Simulation summary

crystal, case, theory, remark, result
gaseous GeH2(NH2), name: amidodihydridogermanium, binary-encounter-Bethe (BEB) theory on Hartree-Fock orbitals with an ωB97M-V threshold, this method missed its lab check, peak total electron-impact ionization cross section 6.99 Å²
gaseous NbO(OH)(OiPr)2, name: hydroxodiisopropoxooxoniobium, binary-encounter-Bethe (BEB) theory on G0W0 levels//ωB97X-D3(BJ), not checked against measurements, peak total electron-impact ionization cross section 29.0 Å²; electron energy at the peak of the ionization cross section 81 eV
gaseous BMe(OMe)2, name: dimethoxy(methyl)borane, binary-encounter-Bethe (BEB) theory on Hartree-Fock orbitals with an ωB97M-V threshold, this method missed its lab check, peak total electron-impact ionization cross section 12.8 Å²
gaseous SiH2(OSiH3), name: dihydrido(siloxo)silicon, binary-encounter-Bethe (BEB) theory on G0W0 levels//ωB97X-D3(BJ), this method missed its lab check, peak total electron-impact ionization cross section 9.84 Å²
gaseous IrBr, name: iridium monobromide, binary-encounter-Bethe (BEB) theory on G0W0 levels//ωB97X-D3(BJ), not checked against measurements, peak total electron-impact ionization cross section 12.0 Å²; electron energy at the peak of the ionization cross section 63 eV
gaseous CFCl2I, name: dichlorofluoroiodomethane, binary-encounter-Bethe (BEB) theory on Hartree-Fock orbitals with an ωB97M-V threshold, this method missed its lab check, peak total electron-impact ionization cross section 12.9 Å²